First-principles data

At the PBEsol level, MgSe₂ (Pa3̄) (on the lattice of MgTe2) shows a ⟨dNN⟩ of 2.611 Å and a mean distance d_avg of the 4 nearest atoms from the Se site of 2.835 Å.

According to r2SCAN+D3(BJ), C₆H₁₆ClN (P31c) (at 0.5 GPa) has a lowest optical phonon frequency at Γ (imaginary shown as negative) of 44.10 1/cm.

At the PBEsol level, Hg2Mg2S3Te (Cm) shows an onset of the high-absorption region (α ≥ 10/μm) of 1.913 eV, a power reflection coefficient at 589 nm of 24.46 %, a RI at 589 nm of 2.838, a k (589 nm) of 0.545, a RI at 193 nm of 2.170 and a k (193 nm) of 1.766.

At the PET-OMat-S (machine-learned potential) level, AgCu₃In₅ (I4̄m2) shows a G_VRH of 18.92 GPa, a Young's modulus (Voigt–Reuss–Hill average) of 51.20 GPa, an elastic stiffness constant C11 of 84.43 GPa, an elastic stiffness constant C12 of 42.98 GPa, an elastic stiffness constant C13 of 45.09 GPa and an elastic stiffness constant C33 of 87.99 GPa.

According to rev-vdW-DF2, ordered Hf₀.₂Ti₀.₈S₂ (P3̄m1) (-3% biaxial strain in the (0001) plane) has a volume of 18.6 Å^3/atom.

According to PBEsol, CaMoO₅Sr (P1) has an enthalpy of formation of -2.66 eV/atom.

At the LDA level, CrPPd₅ (P4/mmm) shows a magnetic moment per atom of 0.47 μB/atom.

At the HISS level, Ba₃P₄Pd₂ (C2/m) shows a volume of 23.7 Å^3/atom.

At the PBEsol level, C-type Lu₂O₇Si₂ shows a Debye characteristic temperature from elastic data of 464.8 K.

According to r2SCAN, C15 Co₂Zr (Fd3̄m) (+1% biaxial strain in the (001) plane) has a ρ of 8.590 g/cm3, a ⟨dNN⟩ of 2.552 Å, a shortest Co–neighbor distance in the first coordination shell of 2.419 Å, a longest Co bond length in the first coordination shell of 2.443 Å and a lattice strain Δd/d0 of the (001) planes of -0.954 %. In experiments on unstrained Co2Zr (Fd-3m), the density is 8.46 g/cm³.

At the r2SCAN+D4 level, C₅H₇N₁₁O₆ (P1̄) (at 0.5 GPa) (remark: doubtful) shows a hole effective mass (harmonic mean over directions) of 4.375 mₑ.

At the SCAN+rVV10 level, CdPb₅SeTe₅ (P3m1) (-1.6% biaxial strain in the (0001) plane) shows a hole effective mass (harmonic mean over directions) of 0.174 mₑ.

At the HISS level, NbTe₂ (P6̄m2) (-2% uniaxial strain along [1-100]) shows a density of states within about 0.4 eV of the Fermi energy of 0.638 states/eV per atom.

At the v2-sregTM level, Hg₂S₄SeZn₃ (I4̄m2) shows an effective mass of electrons of 0.09 mₑ.

At the AM05 level, Ge₂Pt₂U (I4/mmm) (remark: doubtful: it includes the strain energy of another functional's geometry) shows an enthalpy of formation of -0.41 eV/atom.

At the PET-OMat-S (machine-learned potential) level, Ba₃Fe₂O₉Pb (P3̄m1) shows an elastic stiffness constant C44 of 64.48 GPa, a VRH Poisson's ratio of 0.239, a polycrystalline longitudinal sound velocity of 5.320 km s⁻¹, a transverse wave speed cT in a polycrystalline solid of 3.114 km s⁻¹ and a Debye characteristic temperature from elastic data of 425.1 K.